Simulation summary

formula & space group & system & theory & remark & result \\
\hline
monoclinic Ga₂O₃ & - & C_O–Fe_Ga center, ground-state configuration in each charge state & DFT-HSE06 & the supercell may bias an open shell's anisotropy; not checked against measurements & lowest eigenvalue of the elastic dipole tensor in charge state +1, with the Fermi level at the VBM (positive for lattice expansion) -4.8 eV; middle principal elastic dipole moment at charge +1, Fermi level at VBM (sign convention: positive expands the crystal) 10.2 eV; largest elastic dipole eigenvalue at charge +1, Fermi energy at the valence-band maximum (positive if the lattice expands) 11.6 eV \\
diamond cubic Si & Fd-3m & Au_Si–Se_Si center, ground-state configuration in each charge state & DFT-r2SCAN & the spin is unsure & lowest eigenvalue of the elastic dipole tensor in charge state +1, with the Fermi level at the VBM (positive for lattice expansion) 3.1 eV; middle principal elastic dipole moment at charge +1, Fermi level at VBM (sign convention: positive expands the crystal) 3.1 eV; largest elastic dipole eigenvalue at charge +1, Fermi energy at the valence-band maximum (positive if the lattice expands) 10.3 eV \\
ZrSiO4 & I41/amd & interstitial In, in the lowest form on its migration path & DFT-r2SCAN & a rival form or path lies close; not checked against measurements & lowest eigenvalue of the elastic dipole tensor in charge state +3, with the Fermi level at the VBM (positive for lattice expansion) 20.7 eV; middle principal elastic dipole moment at charge +3, Fermi level at VBM (sign convention: positive expands the crystal) 23.9 eV; largest elastic dipole eigenvalue at charge +3, Fermi energy at the valence-band maximum (positive if the lattice expands) 35.6 eV \\
anatase (TiO₂) & - & Mg_Ti–Y_Ti center, ground-state configuration in each charge state & DD-r2SCAN & not checked against measurements & lowest eigenvalue of the elastic dipole tensor in charge state -1, with the Fermi level at the VBM (positive for lattice expansion) 24.5 eV; middle principal elastic dipole moment at charge -1, Fermi level at VBM (sign convention: positive expands the crystal) 26.0 eV; largest elastic dipole eigenvalue at charge -1, Fermi energy at the valence-band maximum (positive if the lattice expands) 27.9 eV \\
CuAu-I ordered In₀.₅Ga₀.₅As & P-4m2 & Sn_In–Zn_Ga center, ordered phase of the alloy, minimum-energy defect configuration at each q & DD-r2SCAN & not checked against measurements & P_min (q = 0), lowest principal value of the elastic dipole tensor P_ij (P > 0 for expansion) -0.7 eV; intermediate eigenvalue of the elastic dipole tensor in charge state 0 (positive for lattice expansion) 0.3 eV; elastic dipole tensor, max. principal value (q = 0, > 0 for expansion) 0.5 eV \\
wurtzite AlN & - & Ge_Al–Ge_Al center, ground-state configuration in each charge state & DFT-r2SCAN & not checked against measurements & P_min (q = 0), lowest principal value of the elastic dipole tensor P_ij (P > 0 for expansion) 6.7 eV; intermediate eigenvalue of the elastic dipole tensor in charge state 0 (positive for lattice expansion) 8.0 eV; elastic dipole tensor, max. principal value (q = 0, > 0 for expansion) 19.8 eV \\
quartz (SiO₂) & P3₂21 & V_Si–Hᵢ center, ground-state configuration in each charge state & DFT-HSE06 & depends on the cell's size; not checked against measurements & lowest eigenvalue of the elastic dipole tensor in charge state -1, with the Fermi level at the VBM (positive for lattice expansion) -27.1 eV; middle principal elastic dipole moment at charge -1, Fermi level at VBM (sign convention: positive expands the crystal) -7.4 eV; largest elastic dipole eigenvalue at charge -1, Fermi energy at the valence-band maximum (positive if the lattice expands) 2.7 eV \\
4H-SiC & - & P_Si–Sc_Si center, ground-state configuration in each charge state & DFT-HSE06 & not checked against measurements & P_min (q = 0), lowest principal value of the elastic dipole tensor P_ij (P > 0 for expansion) 4.9 eV; intermediate eigenvalue of the elastic dipole tensor in charge state 0 (positive for lattice expansion) 10.7 eV; elastic dipole tensor, max. principal value (q = 0, > 0 for expansion) 14.5 eV \\
monoclinic ZrO₂ & P2₁/c & C_O–Y_Zr center, ground-state configuration in each charge state & DD-r2SCAN & not checked against measurements & lowest eigenvalue of the elastic dipole tensor in charge state +3, with the Fermi level at the VBM (positive for lattice expansion) 10.5 eV; middle principal elastic dipole moment at charge +3, Fermi level at VBM (sign convention: positive expands the crystal) 16.3 eV; largest elastic dipole eigenvalue at charge +3, Fermi energy at the valence-band maximum (positive if the lattice expands) 23.0 eV \\
cubic BN & F-43m & Kᵢ center, in the lowest-energy configuration along its migration path & DFT-HSE06 & a rival form or path lies close; not checked against measurements & lowest eigenvalue of the elastic dipole tensor in charge state +1, with the Fermi level at the VBM (positive for lattice expansion) 20.0 eV; middle principal elastic dipole moment at charge +1, Fermi level at VBM (sign convention: positive expands the crystal) 20.0 eV; largest elastic dipole eigenvalue at charge +1, Fermi energy at the valence-band maximum (positive if the lattice expands) 101.3 eV \\
monoclinic HfO₂ & P2₁/c & Ba_Hf–Ta_Hf center, ground-state configuration in each charge state & DD-r2SCAN & the spin is unsure; the pair may not be bound; the supercell may bias an open shell's anisotropy; not checked against measurements & lowest eigenvalue of the elastic dipole tensor in charge state -3, with the Fermi level at the VBM (positive for lattice expansion) 20.4 eV; middle principal elastic dipole moment at charge -3, Fermi level at VBM (sign convention: positive expands the crystal) 27.3 eV; largest elastic dipole eigenvalue at charge -3, Fermi energy at the valence-band maximum (positive if the lattice expands) 42.2 eV \\
α-GaN & - & Li_Ga–Liᵢ center, ground-state configuration in each charge state & HSEsol & not checked against measurements & P_min (q = 0), lowest principal value of the elastic dipole tensor P_ij (P > 0 for expansion) 3.9 eV; intermediate eigenvalue of the elastic dipole tensor in charge state 0 (positive for lattice expansion) 7.5 eV; elastic dipole tensor, max. principal value (q = 0, > 0 for expansion) 10.1 eV \\
zinc-blende AlAs & F-43m & C on As's site next to Si on Al's site, in its lowest form at each charge & DFT-HSE06 & not checked against measurements & P_min (q = 0), lowest principal value of the elastic dipole tensor P_ij (P > 0 for expansion) -17.8 eV; intermediate eigenvalue of the elastic dipole tensor in charge state 0 (positive for lattice expansion) -16.3 eV; elastic dipole tensor, max. principal value (q = 0, > 0 for expansion) -16.3 eV \\
rhombohedral perovskite LaAlO₃ & - & F_O–Mg_Al center, ground-state configuration in each charge state & HSEsol & rough, as the host's stress is far from linear; the supercell may bias an open shell's anisotropy; not checked against measurements & lowest eigenvalue of the elastic dipole tensor in charge state +1, with the Fermi level at the VBM (positive for lattice expansion) 2.7 eV; middle principal elastic dipole moment at charge +1, Fermi level at VBM (sign convention: positive expands the crystal) 11.9 eV; largest elastic dipole eigenvalue at charge +1, Fermi energy at the valence-band maximum (positive if the lattice expands) 13.7 eV \\
cubic diamond (C) & - & As_C–Cᵢ center, ground-state configuration in each charge state & DFT-r2SCAN & - & lowest eigenvalue of the elastic dipole tensor in charge state -1, with the Fermi level at the VBM (positive for lattice expansion) 34.7 eV; middle principal elastic dipole moment at charge -1, Fermi level at VBM (sign convention: positive expands the crystal) 45.1 eV; largest elastic dipole eigenvalue at charge -1, Fermi energy at the valence-band maximum (positive if the lattice expands) 102.1 eV \\
CaF2 & Fm-3m & interstitial Ta, in the lowest form on its migration path & DFT-HSE06 & the supercell may bias an open shell's anisotropy; not checked against measurements & lowest eigenvalue of the elastic dipole tensor in charge state +2, with the Fermi level at the VBM (positive for lattice expansion) 9.8 eV; middle principal elastic dipole moment at charge +2, Fermi level at VBM (sign convention: positive expands the crystal) 11.4 eV; largest elastic dipole eigenvalue at charge +2, Fermi energy at the valence-band maximum (positive if the lattice expands) 11.4 eV \\
A-La₂O₃ & - & Y_La–V_O center, ground-state configuration in each charge state & DD-r2SCAN & not checked against measurements & lowest eigenvalue of the elastic dipole tensor in charge state +2, with the Fermi level at the VBM (positive for lattice expansion) -6.6 eV; middle principal elastic dipole moment at charge +2, Fermi level at VBM (sign convention: positive expands the crystal) -6.6 eV; largest elastic dipole eigenvalue at charge +2, Fermi energy at the valence-band maximum (positive if the lattice expands) 0.0 eV \\
sinoite (Si₂N₂O) & - & Cᵢ center, in the lowest-energy configuration along its migration path & DFT-PBEsol & a rival form or path lies close; not checked against measurements & lowest eigenvalue of the elastic dipole tensor in charge state -2, with the Fermi level at the VBM (positive for lattice expansion) 4.7 eV; middle principal elastic dipole moment at charge -2, Fermi level at VBM (sign convention: positive expands the crystal) 12.4 eV; largest elastic dipole eigenvalue at charge -2, Fermi energy at the valence-band maximum (positive if the lattice expands) 15.9 eV \\
cubic Y₂O₃ & Ia-3 & Ge_Y–Hf_Y center, ground-state configuration in each charge state & DD-r2SCAN & not checked against measurements & P_min (q = 0), lowest principal value of the elastic dipole tensor P_ij (P > 0 for expansion) -9.2 eV; intermediate eigenvalue of the elastic dipole tensor in charge state 0 (positive for lattice expansion) -2.3 eV; elastic dipole tensor, max. principal value (q = 0, > 0 for expansion) -0.5 eV \\
tetragonal HfSiO₄ & I4₁/amd & P_Si–P_Si center, ground-state configuration in each charge state & DFT-r2SCAN & the pair may not be bound; not checked against measurements & lowest eigenvalue of the elastic dipole tensor in charge state +2, with the Fermi level at the VBM (positive for lattice expansion) -10.3 eV; middle principal elastic dipole moment at charge +2, Fermi level at VBM (sign convention: positive expands the crystal) -2.7 eV; largest elastic dipole eigenvalue at charge +2, Fermi energy at the valence-band maximum (positive if the lattice expands) -2.5 eV \\
θ-Al₂O₃ & C2/m & Hf_Al–N_O center, ground-state configuration in each charge state & DD-r2SCAN & not checked against measurements & P_min (q = 0), lowest principal value of the elastic dipole tensor P_ij (P > 0 for expansion) 15.3 eV; intermediate eigenvalue of the elastic dipole tensor in charge state 0 (positive for lattice expansion) 18.3 eV; elastic dipole tensor, max. principal value (q = 0, > 0 for expansion) 19.6 eV \\
cubic MgO & Fm-3m & Ni_Mg center, ground-state configuration in each charge state & DD-r2SCAN & the supercell may bias an open shell's anisotropy; not checked against measurements & lowest eigenvalue of the elastic dipole tensor in charge state -1, with the Fermi level at the VBM (positive for lattice expansion) 1.7 eV; middle principal elastic dipole moment at charge -1, Fermi level at VBM (sign convention: positive expands the crystal) 6.1 eV; largest elastic dipole eigenvalue at charge -1, Fermi energy at the valence-band maximum (positive if the lattice expands) 6.1 eV \\
diamond-cubic Ge & Fd-3m & As on Ge's site next to Bi on Ge's site, in its lowest form at each charge & DFT-r2SCAN & - & P_min (q = 0), lowest principal value of the elastic dipole tensor P_ij (P > 0 for expansion) 6.6 eV; intermediate eigenvalue of the elastic dipole tensor in charge state 0 (positive for lattice expansion) 6.6 eV; elastic dipole tensor, max. principal value (q = 0, > 0 for expansion) 10.8 eV \\
ZB InP & - & P_In–Sn_In center, ground-state configuration in each charge state & DD-r2SCAN & the pair may not be bound & lowest eigenvalue of the elastic dipole tensor in charge state +2, with the Fermi level at the VBM (positive for lattice expansion) -6.6 eV; middle principal elastic dipole moment at charge +2, Fermi level at VBM (sign convention: positive expands the crystal) -6.2 eV; largest elastic dipole eigenvalue at charge +2, Fermi energy at the valence-band maximum (positive if the lattice expands) 3.3 eV \\
bixbyite In₂O₃ & - & Mo_In–N_O center, ground-state configuration in each charge state & DD-r2SCAN & not checked against measurements & lowest eigenvalue of the elastic dipole tensor in charge state +2, with the Fermi level at the VBM (positive for lattice expansion) -3.3 eV; middle principal elastic dipole moment at charge +2, Fermi level at VBM (sign convention: positive expands the crystal) -2.8 eV; largest elastic dipole eigenvalue at charge +2, Fermi energy at the valence-band maximum (positive if the lattice expands) 1.0 eV \\
zinc-blende BAs & - & Si_B–V_B center, ground-state configuration in each charge state & DFT-r2SCAN & the spin is unsure; not checked against measurements & P_min (q = 0), lowest principal value of the elastic dipole tensor P_ij (P > 0 for expansion) 6.6 eV; intermediate eigenvalue of the elastic dipole tensor in charge state 0 (positive for lattice expansion) 7.8 eV; elastic dipole tensor, max. principal value (q = 0, > 0 for expansion) 16.0 eV \\
beta-Si₃N₄ & - & Hf_Si–Mg_Si center, ground-state configuration in each charge state & DFT-r2SCAN & not checked against measurements & P_min (q = 0), lowest principal value of the elastic dipole tensor P_ij (P > 0 for expansion) 17.0 eV; intermediate eigenvalue of the elastic dipole tensor in charge state 0 (positive for lattice expansion) 25.3 eV; elastic dipole tensor, max. principal value (q = 0, > 0 for expansion) 43.9 eV \\
zinc-blende GaAs & F-43m & Mg on Ga's site next to S on As's site, in its lowest form at each charge & DFT-r2SCAN & - & P_min (q = 0), lowest principal value of the elastic dipole tensor P_ij (P > 0 for expansion) 1.0 eV; intermediate eigenvalue of the elastic dipole tensor in charge state 0 (positive for lattice expansion) 1.3 eV; elastic dipole tensor, max. principal value (q = 0, > 0 for expansion) 1.3 eV \\
Cu2O & Pn-3m & Zn on Cu's site next to a vacancy of O, in its lowest form at each charge & DFT-r2SCAN & the supercell may bias an open shell's anisotropy; not checked against measurements & P_min (q = 0), lowest principal value of the elastic dipole tensor P_ij (P > 0 for expansion) -12.7 eV; intermediate eigenvalue of the elastic dipole tensor in charge state 0 (positive for lattice expansion) -12.4 eV; elastic dipole tensor, max. principal value (q = 0, > 0 for expansion) -12.0 eV \\